We ran DD-PBE0 on one added water molecule (whole or as two hydroxyls) in amorphous InGaZnO4 of low density (5.24 g/cm³) (at a site beside a void where it rests at charge 0 as two hydroxyls, with O bonded to In at 2.06 Å, In at 2.09 Å, and O bonded to Zn at 2.02 Å, In at 2.33 Å, In at 2.38 Å) (remark: a learned potential made the glass; not checked against measurements, and a related check on crystals missed; one site in one model) and found that its energy as two hydroxyls less that as the whole molecule is -0.49 eV.